First-principles data

Task: estimate the PBEsol ΔSCF on r2SCAN+rVV10 geometries result for a surface Mo atom (bonded to 10 Mo, and to O of the adsorbate; 0.1 Å above the adsorbate-free surface's top heavy atom; one of 2 alike) beside intact adsorbed HCHO on clean Mo(110) (surface concentration Γ = 0.89 nm⁻²).
Answer: core-level Mo 3d5/2 binding energy (from the Fermi level, calibrated to one measured line) 227.85 eV and core-level Mo 3d5/2 binding-energy shift (relative to the substrate's own line) -0.05 eV